[r2SCAN] YPd₈Ga₄ (space group C2/m), Hg-for-Ga substitution (HgGa), sublattice concentration 1/8: density of states within about 0.4 eV of the Fermi level = 0.382 states/eV per atom
[HISS] NiIn₆ (space group P4/mmm), Cd-for-In substitution (CdIn) (site 3 of 3), sublattice concentration 1/24: density of states within about 0.4 eV of the Fermi level = 0.385 states/eV per atom
[PBEsol+SOC] NpCuPO (space group P4/nmm): density of states within about 0.4 eV of the Fermi level = 1.148 states/eV per atom, largest spin moment on one atom = 2.795 μB, largest orbital moment on one atom, in size = 2.324 μB
[r2SCAN] Pd2Al (space group Pnma): density of states within about 0.4 eV of the Fermi level = 0.343 states/eV per atom
[LDA] Ti2Mo6CN3 (space group C2), P substituting for N (next to 6 Mo), 1 in 9: density of states within about 0.4 eV of the Fermi level = 0.510 states/eV per atom
[BEEF-vdW] Hf₃NbV₈ (space group Cm): density of states within about 0.4 eV of the Fermi level = 1.770 states/eV per atom
[r2SCAN] Sc₂Ag₃ (space group I4/mmm): density of states within about 0.4 eV of the Fermi level = 0.634 states/eV per atom
[r2SCAN] HfZr4MoN6 (space group Pm), neutral N vacancy (next to 1 Hf and 5 Zr), 24-atom cell: density of states within about 0.4 eV of the Fermi level = 0.385 states/eV per atom